DFT results

Calculations on RhIr3Mn4Si4 (Pm) (ε = -2.4% along [010], all other strain components zero) with PET-OMat-S (machine-learned potential) yield an energy relative to the unstrained cell of 6.976 meV/atom and a uniaxial stress, positive in tension of -6.626 GPa.

Calculations on NiZrSi2 (Pmn21) (+1% (001) biaxial strain, out-of-plane dimension fixed) with LDA yield a density of states within about 0.2 eV of the Fermi level of 0.285 states/eV per atom.

Calculations on a two-dimensional structure of Sb2SeTe2 (+4.8% in-plane biaxial strain) with GGA-PBE yield a lowest optical phonon at the zone centre (negative if imaginary) of 39.02 cm⁻¹.

Calculations on MoNbN2 (P-6m2) with LDA yield a volume of 10 Å³ per atom.